First-principles data

r²SCAN run on B3Cl6N3 in R3 finished: band gap E_g neglecting spin-orbit coupling (r2SCAN) = 2.93 eV
r²SCAN+rVV10 shifted to the HSE06 gap run on AgBaSe2TeY in Cmcm finished: RI at 589 nm (along a) = 2.88, index of refraction along b at a wavelength of 589 nm = 2.81, refractive index n_c at 589 nm = 2.89
r²SCAN with spin–orbit coupling run on C8H21Cl2NOPdS2 in P-1 finished: valence-band spin splitting = 0.00 meV, α (VB spin splitting) = 0.00 eV Å, spin splitting Δ_CB = 0.00 meV, spin-splitting coefficient α for conduction electrons = 0.00 eV Å
r²SCAN run on BiCaO6Y2 in R3 finished: hydrostatic pressure coefficient of the energy gap = 2.8 meV/GPa, theoretical ∂E_g/∂(ln V) = -0.32 eV, theoretical slope of the minimum direct gap vs. ln(V/V_0) = -0.23 eV, d(log moment)/d(log volume) = 0.28, hydrostatic bulk modulus = 117 GPa
r²SCAN run on BaF4LiRb in Cmcm finished: V/N = 15.7 Å^3/atom
r²SCAN run on C3Sc2Ta in C2/m finished: formation energy from the elements = -0.68 eV/atom
r²SCAN run on Br2NaO4Sb3 in Amm2 finished: V/N = 18.2 Å^3/atom
HSE run on AsGe3NaP2 in Pmc2_1 finished: theoretical smallest direct band-gap energy E_g,dir = 1.90 eV, theoretical band gap with SOC = 1.69 eV
r²SCAN run on AlB2W2 in P4/mbm finished: theoretical band gap with SOC = 0.00 eV
r²SCAN run on B10H4K4O19 in C2/c finished: elastic constant C11 = 74.1 GPa, elastic constant C12 = 25.7 GPa, elastic constant C13 = 31.8 GPa, elastic constant C22 = 64.3 GPa, elastic constant C23 = 13.9 GPa, elastic constant C33 = 62.6 GPa
r²SCAN run on K3O6SbSr2 in C2/m finished: 2p-projected electron count per O site in the occupied bands = 5.2, occupied O 2p band center relative to the valence band maximum = -1.13 eV
r²SCAN+U run on CO4Pu in P6_3/mmc finished: 2p-projected electron count per O site in the occupied bands = 4.6, occupied O 2p band center relative to the valence band maximum = -3.72 eV